| Compound | System | Theory | Remark | ICOHP(O-Ge), mean for added O bonded to 2 Ge [eV] | Mean ICOBI per O–Ge bond, added O with 2 Ge neighbours |
|---|---|---|---|---|---|
| Ge(100)-(2×1) + 1 Cl per dimer atom + 0.8 O/nm² | cell area 1.28 nm² | r2SCAN+rVV10 | a rebuilt layer, which a real surface needn't reach; from a provisional projection | -7.27 | 0.79 |